Zn5Ag2Ru [C2/m] by r2SCAN meta-GGA (remark: doubtful) => N(E) within ~0.4 eV of EF 0.347 states/eV per atom
CoRu7 (11-20) surface [P-6m2], 5.4 Å slab by r2SCAN meta-GGA (remark: doubtful) => N(E) within ~0.2 eV of EF 1.099 states/eV per atom, spin polarization P close to the Fermi level -7.16 %, maximum site-projected spin moment 2.151 Bohr magnetons
BaGe2As2 [P42mc] by HSE06 hybrid DFT => theoretical maximum gap around the Fermi energy 0.705 eV, theoretical occupied-unoccupied gap 0.705 eV
GaSc4C2Sb (11-20) surface [P-6m2], 5.0 Å slab by DFT-LDA (remark: doubtful: it includes the strain energy of another functional's geometry) => E_surf 1.71 J m⁻²
SnCdPb2Se4 (11-20) surface [R3m], 4.2 Å slab by PET-OMAD-S (machine-learned potential) => E_surf 0.21 J m⁻²
ZrTiCuS4 [Imma], V_Cu^{0} defect, 28-atom supercell, referenced to the pure elements by r2SCAN meta-GGA => ΔEf 0.25 eV
ScAuIn [P-62m], neutral Au vacancy (next to 3 In and 6 Sc), 27-atom cell by r2SCAN meta-GGA => N(E) within ~0.4 eV of EF 0.407 states/eV per atom
Au4GeBi2 [P21/m], Au_Bi^{0} defect (next to 6 Au and 1 Ge), supercell size: 28 atoms by r2SCAN meta-GGA => N(E) within ~0.4 eV of EF 0.381 states/eV per atom
ZnAu2Pt [P4mm] by r2SCAN meta-GGA => N(E) within ~0.4 eV of EF 0.290 states/eV per atom
In3Ti4 (10-11) surface [P63/m], 7.8 Å slab by PET-OMat-S (machine-learned potential) => E_surf 1.29 J m⁻²
MoHfAs (10-10) surface [P-62m], 12.2 Å slab by WC (remark: doubtful: it includes the strain energy of another functional's geometry) => E_surf 2.29 J m⁻²
Sn3GaSc2 [I41/amd] by DFT (PBEsol) => cell volume per atom 21.4 Å³ per atom